{"formula": "solid Hf(C11H23N2)(C5Me5)(Me)2 (C11H23N2 has SMILES CCN=C([N-]C(C)(C)C)C(C)(C)C)", "case": "molecular crystal, SG P21/c, 4 f.u./primitive cell, hypothetical packing from the Zr analog, disordered structure modeled as ordered", "xc": "rev-vdW-DF2", "mean Hf-N bond length [Å]": 2.256, "mean Hf-C bond length [Å]": 2.464, "shortest intermolecular C-H contact [Å]": 2.70, "shortest intermolecular H-H contact [Å]": 2.14, "shortest intermolecular C-C contact [Å]": 3.57}
{"formula": "Th migration along the Ti-terminated Ir(111)/TiN(111) coincidence interface", "case": "lattices matched 16:13 by surface cells, in-plane rotation 13.9°, TiN lattice strained to fit by 0.8% and 0.8%", "xc": "GGA-PBEsol", "remark": "the same calculation in r2SCAN missed its lab check; an idealized interface", "migration barrier of the pair of substitutional Th and a vacancy on Ir sites (along [-101]) [eV]": 2.83, "migration barrier of the pair of substitutional Th and a vacancy on Ir sites (along [1-21]) [eV]": 2.83}
{"formula": "OH-terminated amorphous SiO2 (4.1 OH nm⁻²)", "case": "band of the O-H stretch of OH bonded to Si (one mode per cell) at the reacting site before the step (O)2Hf(NEtMe)2* + H2O → (O)2Hf(NEtMe)(OH)* + HNEtMe (earlier: Hf(NEtMe)4 binds at O-H and loses NEtMe as HNEtMe, then the grafted group loses NEtMe as HNEtMe to another O-H), 1.5 nm² supercell", "xc": "GGA-PBEsol", "remark": "one small patch, and a learned potential made the glass", "mean length of the stretching bonds [Å]": 0.971}
{"formula": "SiH3Cl* → SiH3* + Cl* on Si-terminated NbSi2(10-12) with 9.1 Cl nm⁻² preadsorbed", "case": "1.53 nm² surface supercell", "xc": "harmonic transition-state theory on RPBE//rev-vdW-DF2", "remark": "the layer has a lower arrangement that the search missed; the barrier may be too high, as the path starts above the reactants' lowest state; the surface itself rearranges; counts from the reactant's rearranged layer; the top may be too high, as its layer is in a higher form than the reactant's; the search may have missed a lower arrangement of the layer; may include a further rebuilding of the surface", "log10 of the reaction probability per collision from the gas (300 °C, if the layer doesn't block it)": -34.3}
{"formula": "GeSe (amorphous)", "case": "reaction Ge-Se + CH3OH → Ge-OCH3 + H-Se of one molecule with one Ge-Se bond, avg. over 3 typical bond sites", "xc": "r2SCAN on r2SCAN+rVV10 geometries", "remark": "barely checked against measurements; a learned potential made the glass; probably about 0.2 eV too low, to judge by coupled cluster on molecules; many such bonds gave no path; at some sites a higher saddle may lie on the way; at some sites it includes a lasting rearrangement of the glass", "transition-state energy (relative to the free gas and the empty glass) [eV]": 2.71}
{"formula": "amorphous In-Zn-O with In:Zn = 1:3", "case": "Zn atom (neighbours O at 1.94, 2.02 and 2.06 Å; H at 1.74 Å; nearest metal Zn at 2.75 Å; 1.74 Å from the defect) at an O vacancy holding one H (charge -1; as H on metal; the missing O was bonded to 1 In and 3 Zn; nearest metals Zn at 1.9 Å, Zn at 2.1 Å, Zn at 2.1 Å, In at 2.2 Å and Zn at 3.1 Å)", "xc": "r2SCAN meta-GGA", "remark": "not checked against measurements; a learned potential made the glass; it may ionize in a larger cell; metals trap two of the electrons, and in HSE06 such forms are almost never as stable as charge +1; without the cell's charged background, about 0.2 eV higher per unit of positive charge; with the core hole its sign may differ", "initial-state Zn 1s binding-energy shift (relative to its element's mean in the defect-free film) [eV]": 0.41, "initial-state Zn 1s binding-energy shift (relative to the same atom without the defect) [eV]": 0.57}
{"formula": "unsupported 6-cation-layer slab model of the rutile (P42/mnm) TiO2 (110) surface", "case": "2×1 cell, bare, 2 Nd_Ti + 1 V_O per 38 Å² cell, dopants in the second cation layer", "xc": "one-shot HSE06 on r2SCAN+rVV10 orbitals and geometries", "remark": "the same calculation in r2SCAN+rVV10 missed its lab check", "segregation energy from the film's middle (negative if favorable) [eV per Nd]": 0.053}
{"formula": "NbC", "sg": "Fm-3m", "case": "F trapped at a vacancy of C, F next to 6 Nb and 12 C", "xc": "r2SCAN meta-GGA", "Bader charge of F [e]": -0.91, "Bader volume of F [Å³]": 10.2}